Crystal, Symmetry, Theory, Power reflection coefficient at 589 nm [%], Real refractive index (589 nm), Extinction coefficient κ (λ = 589 nm), Real refractive index (193 nm), Extinction coefficient κ (λ = 193 nm)
NbRu8, "I4/mmm, #139", GGA-PBEsol, 67.94, 3.656, 4.893, 0.797, 2.546